Ga2Ba3N4 (Pnna, #52), conduction electrons by r²SCAN+SOC => absolute Seebeck coefficient S(T = 600 K) at doping level N = 1e+21 cm⁻³ -19 μV K⁻¹
InAu2Pd8 (C2/m, #12) by r2SCAN => main component V_zz of the EFG tensor at Au 0.80 ×10²¹ V/m², Au-site field-gradient asymmetry parameter 0.33, magnitude of the Au quadrupole coupling constant 10.6 MHz, highest pure quadrupole resonance frequency of gold 5.37 MHz
silver metagermanate (P2_12_12_1, #19), Ag(i) center, Δμ from equilibrium with the host's decomposition products by r²SCAN with HSE06 band edges => defect formation energy at the valence band maximum (q = +1) 0.32 eV
ThAu (Cmcm), 197Au Mössbauer spectrum by r2SCAN => Au Mössbauer ΔE_Q 2.65 mm/s, main component V_zz of the EFG tensor at Au 24.0 ×10²¹ V/m², Au-site field-gradient asymmetry parameter 0.50
RuCo3 (P-6m2, #187) by r²SCAN+SOC => magnetic anisotropy energy density 0.65 MJ/m³, MAE 0.063 meV per magnetic atom
Mg3Rh2IrIn3 (P-62m), 193Ir Mössbauer spectrum by r2SCAN => Ir Mössbauer ΔE_Q -0.41 mm/s, main component V_zz of the EFG tensor at Ir -2.67 ×10²¹ V/m², Ir-site field-gradient asymmetry parameter 0.00
VAgRb2S4 (Fddd, #70) by r²SCAN+SOC => intrinsic S_bb(900 K) 256 μV K⁻¹
monolayer molybdenum diselenide stacked on monolayer bismuth tellurobromide by r²SCAN+rVV10 with HSE06 band edges (remark: unreliable, as it has next to no gap) => E_c(MoSe2) - E_c(BiTeBr) 1.818 eV
MoAlSr2O6 (I4/mmm, #139) by r²SCAN+U => single-axis rms displacement u_rms (Sr, 0 K) 0.040 Å, single-axis rms displacement u_rms (Al, 0 K) 0.042 Å, single-axis rms displacement u_rms (Mo, 0 K) 0.029 Å, single-axis rms displacement u_rms (O, 0 K) 0.058 Å
MoInSrF6 (P-31c, #163) by r²SCAN+SOC => Mo orbital moment for magnetization along the c axis -0.075 Bohr magnetons, orbital moment μ_L of Mo with magnetisation parallel to [1 −1 0] -0.066 Bohr magnetons
BiCoLa3 (Cmmm, #65) by r²SCAN+rVV10 => DOS at the Fermi level (SOC included) 0.77 per eV per atom
CrCu5Ga2 (P4/mmm) by r²SCAN+SOC => orbital magnetic moment of chromium with spins along the a axis -0.013 Bohr magnetons, Cr orbital moment for magnetization along the c axis -0.011 Bohr magnetons
VRuSe4 (P1, #1) by HSE06 => computed energy band gap 0.22 eV
GaIn3IrSr (Pmma, #51), 193Ir Mössbauer parameters by r2SCAN => Ir Mössbauer ΔE_Q -0.26 mm/s
In2ZnIrBa (P4/mmm, #123) by r2SCAN => main component V_zz of the EFG tensor at Ba 0.14 ×10²¹ V/m², magnitude of the Ba quadrupole coupling constant 0.796 MHz, highest pure quadrupole resonance frequency of barium 0.398 MHz, main component V_zz of the EFG tensor at Ir -3.93 ×10²¹ V/m², Ir-site field-gradient asymmetry parameter 0.00
cubic rubidium iodide (100) on top of tetragonal bismuth oxyiodide (001) by r²SCAN+rVV10 with HSE06 band edges (remark: this method missed its lab check) => E_c(RbI) - E_c(BiOI) 3.78 eV